Computed values

cubic double perovskite Sr₂CaWO₆ by PW91 (remark: doubtful: it includes the strain energy of another functional's geometry) -> energy relative to the P21/c structure 72.28 meV/atom